According to PBEsol ΔSCF on r²SCAN+rVV10 geometries, a surface Al atom (bonded to 6 O; 1.5 Å below the surface's top heavy atom; one of 5 alike) of hydroxylated (1-102) surface of α-Al₂O₃ with OH coverages of 4.1 nm⁻² (terminal) and 4.1 nm⁻² (bridging) has an Al 2p3/2 relative binding energy (substrate line set to zero) of 0.22 eV.